Calculated properties

| formula | space group | method | specific surface energy [J/m^2] |
|---|---|---|---|
| C₂HfNb(101̄4) | R3̄m | r2SCAN+rVV10 | 1.98 |